Computed values

Sr2HfSiO6 in Fm-3m / r2SCAN / mean atomic volume 11.6 Å^3/atom
Mn2Sc3In2Ti4N8 in P-3m1, neutral missing Mn atom (VMn), Mn-rich conditions / r2SCAN / formation energy E_f 0.77 eV
Fe2CoSn(110) surface in Cmcm / r2SCAN / WF 4.57 eV
NaLi2In3Rh4F24 in R-3 / r2SCAN / formation enthalpy -2.39 eV per atom
LiYC3Te2 in P21/m / r2SCAN+rVV10 / formation enthalpy -0.84 eV per atom
CsSc6NiIr5Al2Te2 in P-4m2 / r2SCAN / mass density 8.05 g/cc / signed distance to the hull of all other phases (positive above) 44 meV atom⁻¹ / cohesive energy (E_coh) 5.62 eV per atom / electronic DOS g(EF) 0.34 per eV per atom
ordered Ti3Ge0.5Si0.5(120) surface in P-4 / r2SCAN / WF 3.65 eV
Zn4In3Ga3As6Te4 in P1 / r2SCAN+rVV10 / shallow-donor binding energy in the hydrogenic effective-mass approximation 4.8 meV / aB* of a hydrogen-like donor 113.4 angstrom / static dielectric constant for point-charge screening 13.3